Computed values

Formula  Space group  Theory  Calculated band gap [eV]
CsZr₅As₃  Cmcm, No. 63  r2SCAN  0.00